First-principles data

F-transfer step from adsorbed MoO2F2 to the Mo(110) surface, MoO2F2* → MoO2F* + F*
functional: harmonic transition-state theory on r2SCAN+rVV10//rev-vdW-DF2
remark: the same calculation in rev-vdW-DF2 missed its lab check on barriers; the saddle has no imaginary mode on a rigid slab; it probably has a faster way to split
log10(kf/s⁻¹) at 200 °C: 8.5
log10(kf/s⁻¹) at 300 °C: 9.3
log10(kf/s⁻¹) at 400 °C: 9.9
log10(k_rev/s⁻¹) at 300 °C, per site at unit coverages: 5.4
reactive sticking coefficient at 300 °C (log10): 0.0

reaction Al(C2H5)2(Cp)* → Al(C2H5)(Cp)* + C2H5* on Al/Ir-terminated IrAl(110)
functional: harmonic transition-state theory on r2SCAN+rVV10//rev-vdW-DF2
remark: the same calculation in rev-vdW-DF2 missed its lab check on barriers
log10(kf/s⁻¹) at 200 °C: 9.3
log10(kf/s⁻¹) at 300 °C: 10.1
log10(kf/s⁻¹) at 400 °C: 10.6
log10(k_rev/s⁻¹) at 300 °C, per site at unit coverages: 6.4
reactive sticking coefficient at 300 °C (log10): 0.0

F atom transfer from adsorbed AlClF to the Al-terminated Al3Ti(110) surface, leaving AlCl*
functional: harmonic transition-state theory on rev-vdW-DF2
remark: this method missed its lab check on barriers
log10(kf/s⁻¹) at 200 °C: 7.0
log10(kf/s⁻¹) at 300 °C: 8.1
log10(kf/s⁻¹) at 400 °C: 8.8
log10(k_rev/s⁻¹) at 300 °C, per site at unit coverages: 11.9

Ru(PF3)* → Ru* + PF3* step on aluminum-terminated RuAl(100)
functional: harmonic transition-state theory on rev-vdW-DF2
remark: this method missed its lab check on barriers
log10(kf/s⁻¹) at 200 °C: -2.8
log10(kf/s⁻¹) at 300 °C: 0.0
log10(kf/s⁻¹) at 400 °C: 2.1

the reaction W((CH3)3CN)2* → W((CH3)3CN)* + (CH3)3CN* on W(110)
functional: harmonic transition-state theory on rev-vdW-DF2
remark: this method missed its lab check on barriers; no saddle, and the path may rise further
log10(kf/s⁻¹) at 200 °C: 4.5
log10(kf/s⁻¹) at 300 °C: 5.9
log10(kf/s⁻¹) at 400 °C: 6.9

the reaction C2* → 2 C* on Al/Sc-terminated Al3Sc(111) precovered with 13.8 Al per nm², 1.16 nm² cell
functional: harmonic transition-state theory on RPBE//rev-vdW-DF2
log10(kf/s⁻¹) at 200 °C: 9.8
log10(kf/s⁻¹) at 300 °C: 10.4
log10(kf/s⁻¹) at 400 °C: 10.8
log10(k_rev/s⁻¹) at 300 °C, per site at unit coverages: 1.9

dissociation of CHNH* into CNH* and H* on N-terminated ε-TaN(10-11)
functional: harmonic transition-state theory on RPBE//rev-vdW-DF2
log10(kf/s⁻¹) at 200 °C: -2.6
log10(kf/s⁻¹) at 300 °C: 0.3
log10(kf/s⁻¹) at 400 °C: 2.3
log10(k_rev/s⁻¹) at 300 °C, per site at unit coverages: 2.3

the reaction CH3CH2CHC* → CH3CHCHC* + H* on Ru(10-15)
functional: harmonic transition-state theory on optB88-vdW//rev-vdW-DF2
remark: the same calculation in rev-vdW-DF2 missed its lab check on barriers
log10(kf/s⁻¹) at 200 °C: 11.9
log10(kf/s⁻¹) at 300 °C: 12.0
log10(kf/s⁻¹) at 400 °C: 12.1
log10(k_rev/s⁻¹) at 300 °C, per site at unit coverages: 6.3

Al–Cl scission on Al/Co-terminated CoAl(110) (*Al(CH3CH(CH2)CH3)Cl → *Al(CH3CH(CH2)CH3) + *Cl)
functional: harmonic transition-state theory on r2SCAN+rVV10//rev-vdW-DF2
remark: the same calculation in rev-vdW-DF2 missed its lab check on barriers; the slab's lower magnetic state isn't used
log10(kf/s⁻¹) at 200 °C: 10.4
log10(kf/s⁻¹) at 300 °C: 10.8
log10(kf/s⁻¹) at 400 °C: 11.0
log10(k_rev/s⁻¹) at 300 °C, per site at unit coverages: 8.5

F atom transfer from adsorbed SiF3 to the Si-terminated CoSi2(111) surface, leaving SiF2*
functional: harmonic transition-state theory on rev-vdW-DF2
remark: this method missed its lab check on barriers
log10(kf/s⁻¹) at 200 °C: 5.5
log10(kf/s⁻¹) at 300 °C: 6.7
log10(kf/s⁻¹) at 400 °C: 7.6
log10(k_rev/s⁻¹) at 300 °C, per site at unit coverages: 11.2

decomposition of adsorbed TiBr to Ti and Br adatoms over aluminum-terminated gamma-TiAl(110)
functional: harmonic transition-state theory on r2SCAN+rVV10//rev-vdW-DF2
remark: the same calculation in rev-vdW-DF2 missed its lab check on barriers; the energy of spin polarization is rev-vdW-DF2's; the slab's lower magnetic state isn't used
log10(kf/s⁻¹) at 200 °C: 1.5
log10(kf/s⁻¹) at 300 °C: 3.3
log10(kf/s⁻¹) at 400 °C: 4.7
log10(k_rev/s⁻¹) at 300 °C, per site at unit coverages: 11.9

reaction Ti(N(CH3)2)4* + H* → Ti(N(CH3)2)3* + HN(CH3)2* on Si-terminated C49-TiSi2(021) (axes a < c < b)
functional: harmonic transition-state theory on rev-vdW-DF2
remark: this method missed its lab check on barriers; the saddle is only one stage's, and another may be higher; DFT didn't follow the whole path
log10 of the forward rate constant in site⁻¹ s⁻¹ at 200 °C and unit coverages: 3.3
log10 of the forward rate constant in site⁻¹ s⁻¹ at 300 °C and unit coverages: 5.3
log10 of the forward rate constant in site⁻¹ s⁻¹ at 400 °C and unit coverages: 6.6
log10(k_rev/s⁻¹) at 300 °C, per site at unit coverages: -0.8

the reaction C2H6* → 2 CH3* on Si-terminated IrSi(011) (axes b < a < c)
functional: harmonic transition-state theory on RPBE//rev-vdW-DF2
remark: the reactant is unbound in this method, so this means little
log10(kf/s⁻¹) at 200 °C: -8.8
log10(kf/s⁻¹) at 300 °C: -5.0
log10(kf/s⁻¹) at 400 °C: -2.3

the reaction SiH3SiH* → SiH3* + SiH* on Ni/Si-terminated NiSi(111)
functional: harmonic transition-state theory on rev-vdW-DF2
remark: this method missed its lab check on barriers; the surface itself rearranges
log10(kf/s⁻¹) at 200 °C: 9.8
log10(kf/s⁻¹) at 300 °C: 10.2
log10(kf/s⁻¹) at 400 °C: 10.6
log10(k_rev/s⁻¹) at 300 °C, per site at unit coverages: 1.2

SiH3SiH2SiH2(ads) → SiH3SiH2(ads) + SiH2(ads) on ZrSi2(021) (Si termination, axis order c < a < b)
functional: harmonic transition-state theory on RPBE//rev-vdW-DF2
log10(kf/s⁻¹) at 200 °C: 6.8
log10(kf/s⁻¹) at 300 °C: 7.8
log10(kf/s⁻¹) at 400 °C: 8.6
log10(k_rev/s⁻¹) at 300 °C, per site at unit coverages: 4.3

CHCHCHCHCC_ads → CCHCHCHCC_ads + H_ads on silicon-terminated tetragonal WSi2(112)
functional: harmonic transition-state theory on RPBE//rev-vdW-DF2
remark: the surface itself rearranges
log10(kf/s⁻¹) at 200 °C: 0.0
log10(kf/s⁻¹) at 300 °C: 2.3
log10(kf/s⁻¹) at 400 °C: 4.0
log10(k_rev/s⁻¹) at 300 °C, per site at unit coverages: 1.8